Computed values

| formula | space group | system | method | remark | result |
|---|---|---|---|---|---|
| diamond-cubic Ge | Fd-3m | Sn–H defect pair (Sn_Ge–H_i), approximately trigonal (C_3v) centre, charge q = 0, spin state S = 1/2, lattice constants from experiment | r2SCAN on HSE06 geometries | this charge is never the stable one; sensitive to the k-mesh | total net spin on germanium atoms 0.58 electrons; total net spin on hydrogen atoms 0.15 electrons; total net spin on tin atoms 0.26 electrons |
| RhSi | Pnma | Pt replacing Rh (PtRh) | r²SCAN | not checked against measurements | solution energy of Pt relative to bulk Pt and bulk Rh 0.15 eV |